harmonic transition-state theory on rev-vdW-DF2 gives CHCOH* dissociation to CCOH* + H* at the (101̄1) surface of ruthenium (remark: this method missed its lab check on barriers) a 200 °C forward rate constant, log10(k/s⁻¹) of 7.3, a 300 °C forward rate constant, log10(k/s⁻¹) of 8.4, a 400 °C forward rate constant, log10(k/s⁻¹) of 9.1, a log₁₀(k_−1/s⁻¹), reverse step, per site with θ = 1 for each reacting adsorbate, T = 300 °C of 5.9 and a log10 of the probability of reaction per surface impingement from the gas at 300 °C of 0.0.

harmonic transition-state theory on rev-vdW-DF2 predicts that HF_ads → F_ads + H_ads on the (321) surface of molybdenum (remark: this method missed its lab check on barriers) has a 200 °C forward rate constant, log10(k/s⁻¹) of 12.9, a 300 °C forward rate constant, log10(k/s⁻¹) of 12.9, a 400 °C forward rate constant, log10(k/s⁻¹) of 12.9, a log₁₀(k_−1/s⁻¹), reverse step, per site with θ = 1 for each reacting adsorbate, T = 300 °C of -5.3 and a log10 of the probability of reaction per surface impingement from the gas at 300 °C of 0.0.